Simulation summary

crystal & symmetry & system & theory & result \\
\hline
Sc3Pd2In4 & P-6 & neutral Pd-on-Sc antisite, 27-atom cell & PBEsol & electronic density of states near the Fermi level (within about 0.4 eV) 0.481 states/eV per atom \\
Hf₄ZnInC₂ & P-6m2, hexagonal & In-site Cd (Cd_In), 1 in 4 & SCAN+rVV10 & electronic density of states near the Fermi level (within about 0.4 eV) 0.482 states/eV per atom \\
ScHfTe₄ & P2/m, monoclinic & Hf-site Zr (Zr_Hf), 1 in 4 & GAM & electronic density of states near the Fermi level (within about 0.4 eV) 0.412 states/eV per atom \\
Ba₂Ti₂PN₃ & Imma, orthorhombic & - & r2SCAN & electronic density of states near the Fermi level (within about 0.4 eV) 0.074 states/eV per atom \\
GaAl2N2As & P1 & Fe substituting for Ga (site 1 of 2), 1 in 8 & r2SCAN & electronic density of states near the Fermi level (within about 0.4 eV) 0.067 states/eV per atom; degree of spin polarisation around EF -11.87 %; total magnetic moment per cell 3.666 μ_B; maximum spin magnetic moment on a single atom 3.249 μ_B \\
Ta & P63/mmc & Ti substituting for Ta (16-fold site), 1 in 36 & HSE06 & electronic density of states near the Fermi level (within about 0.4 eV) 0.669 states/eV per atom \\
RhAgTe₄ & P2/m, monoclinic & - & PBEsol & electronic density of states near the Fermi level (within about 0.4 eV) 0.412 states/eV per atom \\
VNi & Cmmm & - & SG4 & electronic density of states near the Fermi level (within about 0.4 eV) 1.271 states/eV per atom \\